{"compound": "HfAu2", "space_group": "P6/mmm", "system": "on the lattice of HfCu2", "method": "GGA-PBEsol", "lowest optical phonon frequency at Γ (imaginary shown as negative) [1/cm]": -43.67}
{"compound": "SrTiN₂", "space_group": "R3̄m", "method": "GGA-PBEsol", "lowest optical phonon frequency at Γ (imaginary shown as negative) [1/cm]": -137.1}
{"compound": "FeIr2Mg3", "space_group": "P4/mmm", "method": "MACE-MPA-0 (machine-learned potential)", "remark": "not the ground state", "lowest optical phonon frequency at Γ (imaginary shown as negative) [1/cm]": 77.26}
{"compound": "AlPSiS", "space_group": "P3m1", "method": "r²SCAN+D3(BJ)", "lowest optical phonon frequency at Γ (imaginary shown as negative) [1/cm]": 99.19, "directionally averaged lattice thermal conductivity κL at 300 K [W/mK]": 46.41, "lattice thermal conductivity κ⊥ (normal to c) at 300 K [W/mK]": 67.86, "c-axis component of the lattice thermal conductivity tensor at 300 K [W/mK]": 3.527, "average κL at 300 K (isotopically pure) [W/mK]": 47.33}
{"compound": "Rb₃NbSeTe₃", "space_group": "R3m", "system": "(0001) plane strained biaxially by -2.4%", "method": "GGA-PBEsol", "lowest optical phonon frequency at Γ (imaginary shown as negative) [1/cm]": 38.65}
{"compound": "Fe2Pt3Ni", "space_group": "C2/m", "method": "EAM (force field)", "lowest optical phonon frequency at Γ (imaginary shown as negative) [1/cm]": 72.89}
{"compound": "BaZnOSe", "space_group": "P3m1", "method": "r²SCAN", "lowest optical phonon frequency at Γ (imaginary shown as negative) [1/cm]": 75.01, "directionally averaged lattice thermal conductivity κL at 300 K [W/mK]": 3.391, "lattice thermal conductivity κ⊥ (normal to c) at 300 K [W/mK]": 3.664, "c-axis component of the lattice thermal conductivity tensor at 300 K [W/mK]": 2.845, "average κL at 300 K (isotopically pure) [W/mK]": 3.420}
{"compound": "LiZnSn", "space_group": "F4̄3m", "method": "GGA-PBEsol", "lowest optical phonon frequency at Γ (imaginary shown as negative) [1/cm]": 97.94}
{"compound": "Li₂CdSiSe₄", "space_group": "I4̄", "method": "PET-OMat-S+D3(BJ) (machine-learned potential)", "lowest optical phonon frequency at Γ (imaginary shown as negative) [1/cm]": 55.55}
{"compound": "Ca₂CdO₃", "space_group": "Immm", "method": "GGA-PBEsol", "lowest optical phonon frequency at Γ (imaginary shown as negative) [1/cm]": 119.3, "average ε∞": 4.520, "directionally averaged lattice thermal conductivity κL at 300 K [W/mK]": 9.617, "average κL at 300 K (isotopically pure) [W/mK]": 9.720, "mean long-wavelength refractive index": 2.126}
{"compound": "NbAu2", "space_group": "P6/mmm", "system": "at 8 GPa", "method": "HSE", "lowest optical phonon frequency at Γ (imaginary shown as negative) [1/cm]": 56.13}
{"compound": "Si₃C₂", "space_group": "Cm", "system": "(001) biaxial strain, ε∥ = +1.6%, ε⊥ = 0", "method": "GGA-PBEsol", "lowest optical phonon frequency at Γ (imaginary shown as negative) [1/cm]": 154.1}
{"compound": "Cd₂PbS₂Te", "space_group": "I4̄m2", "method": "r²SCAN", "lowest optical phonon frequency at Γ (imaginary shown as negative) [1/cm]": 16.28}
{"compound": "ordered Sc₀.₅Al₀.₅N", "space_group": "P4/mmm", "system": "at 6 GPa", "method": "r²SCAN", "lowest optical phonon frequency at Γ (imaginary shown as negative) [1/cm]": 190.8}
{"compound": "TiGa2Al", "space_group": "I4/mmm", "method": "GGA-PBEsol", "lowest optical phonon frequency at Γ (imaginary shown as negative) [1/cm]": 147.5, "e-ph resistivity at 300 K (I ∥ ab) [μΩ·cm]": 11.73, "phonon-limited electrical resistivity ρc at 300 K [μΩ·cm]": 11.73, "e-ph coupling constant": 0.192, "electron mean free path at 300 K [nm]": 13.04}
{"compound": "ordered AlP₀.₆As₀.₄", "space_group": "R3m", "system": "(0001) plane strained biaxially by +1.2%", "method": "r²SCAN", "lowest optical phonon frequency at Γ (imaginary shown as negative) [1/cm]": 60.87, "directionally averaged lattice thermal conductivity κL at 300 K [W/mK]": 51.82, "lattice thermal conductivity κ⊥ (normal to c) at 300 K [W/mK]": 61.95, "average κL at 300 K (isotopically pure) [W/mK]": 51.82}